DFT-r2SCAN predicts that tetragonal BaPd$_2$InSn intermetallic (P4/nmm, #129) has a wavelength (dip in reflectance) of 670 nm and a reflectance (dip in reflectance) of 64 %. DFT-r2SCAN predicts that orthorhombic La$_6$PdAg$_5$ intermetallic (Cmmm, #65) has a wavelength (dip in reflectance) of 600 nm and a reflectance (dip in reflectance) of 44 %.